According to HSE06, a Hf atom (bonded to 6 O at 2.01 to 2.11 Å; 6.9 Å into the amorphous HfO2 from the interface) in a stack of HfO₂ on (001)-oriented Si (remark: one small model of the interface) has a hafnium partial atomic charge (IAO scheme, ground state) of 1.51 e.
According to HSE06, a Hf atom (bonded to 5 O at 1.94 to 2.15 Å; 2.2 Å from the defect's centre; 0.8 Å into the amorphous HfO2 from the interface) at an O vacancy (charge +1; spin moment 1 μB; 2.7 Å into the amorphous HfO2 from the interface) in a stack of amorphous HfO₂ film on amorphous SiO₂ (remark: one small model of the interface; includes a wider rearrangement of the stack) has a hafnium partial atomic charge (IAO scheme, ground state) of 1.48 e.